DFT results

Cd3Mn2O5 (R-3m, No. 166); r2SCAN+U; V/N 12.2 Å³ per atom
YOBr (P4/nmm); r2SCAN+D4; V/N 20.5 Å³ per atom